{"compound": "In2AlGaS4", "space_group": "Cm", "method": "r²SCAN", "softest optical mode frequency at q = 0 (negative if unstable) [cm^-1]": 34.75, "average electronic part of the relative permittivity": 7.756, "polarization-averaged long-wavelength refractive index": 2.785}